First-principles data

We ran RPBE at r2SCAN's lattice on C on O's site next to Ta on Hf's site in monoclinic HfO2 (P21/c) (charge -1, at a 4-fold site of O, C1 symmetry, local vibrational mode: the only one, mainly a stretch of Ta-C) (remark: its lab check passed, but had no case like this) and found that its harmonic vibrational frequency is 911 cm^-1.
When the Nᵢ–Sn(Si) pair in Si (silicon) (charge +1, Cs symmetry, local vibrational mode: the 3rd highest of 3, mostly of atoms other than the defect's N) is calculated with PBEsol at r2SCAN's lattice (remark: the structure may be metastable in r2SCAN), the harmonic frequency calculated in the 64-atom host supercell with one k-point is 535 cm^-1.
When B on Mg's site next to B on Mg's site in MgO (Fm-3m) (charge 0, C2 symmetry, local vibrational mode: the 2nd highest of 6, shared by the defect's B and B) is calculated with PBEsol at r2SCAN's lattice (remark: its lab check passed, but had no case like this; the structure may be metastable in r2SCAN), the harmonic vibrational frequency is 881 cm^-1.
We ran DFT-PBEsol on the band of the O-H stretch of hydrogen-bonded OH bonded to Si (the higher in wavenumber of 2 such; one mode per cell) at the reacting site before the step O-H* + Hf(NEtMe)4 → O-Hf(NEtMe)3* + HNEtMe on a-SiO₂ surface at a coverage of 4.1 OH/nm² (cell covering 1.5 square nanometres) (remark: such values missed their lab check in r2SCAN+rVV10; one small patch, and a learned potential made the glass) and found that its harmonic frequency is 3364 cm^-1.